r2SCAN+rVV10 predicts that SnSeS in F-43m has an incompressibility of 44 GPa.
r2SCAN+rVV10 gives Th₂CAs in I-42d an incompressibility of 109 GPa.